Simulation summary

- ScOI, Br substituting for I (2-fold site) in a sheet, 12.5% Br: r²SCAN+SOC (remark: doubtful) electron affinity 3.76 eV
- tetragonal In2GaAsSb2(100) surface (I-4m2), 6.6 Å thick film: HSE06 electron affinity 4.30 eV
- monoclinic CaNb2O6(010) surface (C2/m), 7.6 Å thick film: SG4 electron affinity 2.69 eV
- rhombohedral Zn2In2O5(11-20) surface (R3m), 6.9 Å thick film: r²SCAN+D3(BJ)-ATM electron affinity 4.57 eV
- orthorhombic MgSnO2 (Pmm2), 2D slab, 1L nanosheet: HSE06 (remark: doubtful) electron affinity 1.79 eV
- orthorhombic CrAlSe3 (Cmc21), 2D slab, 2 layers thick: HSE06 electron affinity 4.95 eV
- monoclinic EuSnF7(001) surface (P21), 8.1 Å thick film: HSE06 electron affinity 7.13 eV
- trigonal InB2P2As(11-20) surface (P3m1), 3.5 Å thick film: HSE06 electron affinity 3.94 eV
- orthorhombic GaSBr (Pmn21), 2D slab, 3 layers thick: LDA electron affinity 4.15 eV
- orthorhombic GeAs2 (Pbam), 2D slab, 1L nanosheet: rVV10 electron affinity 4.14 eV
- Ti2TeSe6, vanadium replacing Te in a sheet, 1 of 5 replaced: HSE06 (remark: doubtful) electron affinity 5.39 eV
- monoclinic Fe5O8(100) surface (C2/m), 9.5 Å thick film: HSE12s (remark: doubtful: this k-mesh is coarse for a metal) electron affinity 3.04 eV